First-principles data

1. α-AlF3(01-12) at its sixfold site, reaction Al(THF)2* + 3 F* → Al vacancy + AlF3(THF)2(g) at a top Al atom (originally bonded to 6 F), 1.92 nm² cell: r²SCAN+rVV10 (remark: not checked against measurements; a state may be metastable) desorption energy of the etching product 5.16 eV
2. fluorinated m-ZrO<sub>2</sub>(-111), F areal density 18.0 × 10¹⁴ cm⁻², reaction Zr(PEt3)* + 4 F* → Zr vacancy + ZrF4(PEt3)(g) at a top Zr atom (originally bonded to 6 F; already out on the surface, 6.4 Å from its lattice site), in a rebuilt form of the surface, 1.33 nm² cell: ωB97M-V//r²SCAN+rVV10 (remark: not checked against measurements; a state may be metastable; the surface has many rebuilt forms, and lower ones may exist; the surface is metastable, as it has a lower form) desorption energy of the etching product 3.58 eV